rev-vdW-DF2 gives the transition state for diffusion of N into the Al-terminated θ-CuAl2(001) surface (end states: most stable surface site and most stable subsurface site down to 2.15 Å, moving atom: the most weakly adsorbed of 7 N per cell (9.6 nm⁻²), others remain adsorbed) (remark: the layer reconstructs the surface, and other reconstructions may be lower; a whole plane shifted sideways, so it may depend on the slab's size) a Δr_max of the host atoms (due to all N in the cell) of 1.78 Å.
rev-vdW-DF2 predicts that the F in-diffusion saddle point for the mixed Si–Ti termination of Ti5Si3(0001) (2.1 F atoms per nm², between the lowest-energy surface and subsurface (depth ≤ 2.15 Å) sites) has a max. host atom displacement of 0.14 Å and an elastic energy of the host crystal of 0.33 eV.